Computed values

Compound	System	Theory	Remark	Result
O vacancy with added H and F near the interface of amorphous Al₂O₃ on amorphous InGaZnO₄	0.7 Å into the amorphous InGaZnO4 from interface 2	TASK	one site in one model; a metastable level in HSE06; the glass itself may hold the carrier; the same calculation in HSE06 missed its lab check	transition level above valence band of amorphous InGaZnO4 (+1/0) 0.25 eV
V_O with 2 N substituted for 2 adjacent O near the amorphous SiO₂/amorphous InGaZnO₄ interface (model 2)	3.2 Å into the amorphous InGaZnO4 from interface 1	r2SCAN meta-GGA	one site in one model; one charge is only metastable; the glass itself may hold the carrier; the defect moves or rebonds away from this site; includes a wider rearrangement of the stack; an unsure charge correction; the same calculation in HSE06 missed its lab check	transition level above valence band of amorphous InGaZnO4 (+4/+3) 1.82 eV